## intermediate formed when Br₂ oxidizes the Al-As bond of the AlAs model cluster AlCl₂(H₂O)-AsH₂ in water, 3 further explicit waters, etchant at 1 mol/L, multistep oxidation; at this point: with the bond whole and no new group other than water on the metal after the oxidant has split
B3LYP-D4/C-PCM results
r(Al–As_leaving): 2.847 angstrom

## O vacancy with 2 H atoms added near the interface between HfSiO₄ and Si(001), 0.4 Å into amorphous HfSiO₄ from interface 1, the upper Si(001) face against HfSiO₄
r²SCAN results
remark: one site in one model; shallow levels aren't counted; the passivant doesn't stay bonded at the defect; its depth differs with its charge
stable charge state q for EF = EV (Si): 2 e
equilibrium defect charge for the Fermi level at EC of Si: 0.00 e

## C dangling bond (three Si back bonds) near the interface of SiO₂ with the polar faces of 4H-SiC, 0.8 Å into the 4H-SiC from interface 2, the C face, (000-1), of 4H-SiC against SiO2, total charge 0, reaction: C-H → bare C + H on a nearby anion
HSE06 + transition-state theory with a kT/h prefactor results
remark: one path at one site in one model; this method missed its lab check
log10 of the zero-point-energy-corrected forward reaction frequency in Hz (s⁻¹) at 125 °C: -19.9
log10 of the zero-point-energy-corrected forward reaction frequency in Hz (s⁻¹) at 400 °C: -6.3

## freestanding (011)-oriented Hf₀.₅Zr₀.₅O₂ thin film 8 cation layers thick, cut from the ferroelectric orthorhombic Pca2_1 phase, polar c axis, alternating Hf/Zr planes, 2 × (F⁻ added to the positive face, O → F on the negative face) per 37 Å² surface cell
LDA on r²SCAN+rVV10 geometries results
remark: not checked against measurements; includes the effect of the field from its faces' net charge; the bare film is only metastable; it may have no barrier to the lower form; only metastable
total-energy change from the pristine slab per charge pair introduced at the surfaces, with HF as reactant and H₂O as product (negative = exothermic): -2.669 eV

## excess chlorine atom in a-Ti₄₂C₁₇N₄₁, in one cell, at the most stable site, with nearby atoms Ti 2.38, Ti 2.42, N 2.64, Ti 2.98 Å away, without zero-point energy
RPBE on rescaled r²SCAN geometries results
remark: not checked against measurements; a learned potential made the glass
solution energy per atom at the most stable site relative to Cl₂ gas: -0.88 eV

## cubic La₂O₃, magnesium substituting for lanthanum, site 8a, first coordination shell 6 × O, average site–O distance 2.45 Å
r²SCAN with HSE06 band edges results
remark: such peaks were too low in GaN; this method missed its lab check on levels
luminescence peak if a centre of charge 0 captures an electron radiatively: 2.56 eV

## a-HfO₂ (6.7 F/nm²), surface Hf atom (bonded to 5 O and F, and to Cl of the adsorbate; 3.4 Å below the adsorbate-free surface's top heavy atom) beside intact adsorbed SiCl4, adsorption density 0.84 nm⁻²
r²SCAN ΔSCF on r²SCAN+rVV10 geometries results
remark: its lab check passed, but had no case like this; one small patch, and a learned potential made the glass; the surface is metastable, as it has a lower form; at best metastable, as a reacted form is lower; less sure for a transition metal in a compound
XPS chemical shift of Hf 4f7/2 from the substrate component: 0.71 eV
Hf 4f7/2 core-level shift excluding final-state screening, relative to the same line of the substrate: 0.65 eV
final-state component of the Hf 4f7/2 CLS (referenced to the substrate line): 0.06 eV

## amorphous Ga-Zn oxide (Ga:Zn = 5:1), O atom (bonded to 3 Ga at 1.82 to 1.95 Å), defect-free, quenched sample 5
r²SCAN with semicore states results
remark: such values missed their lab check; a learned potential made the glass
¹⁷O quadrupolar coupling constant C_Q: 6.30 MHz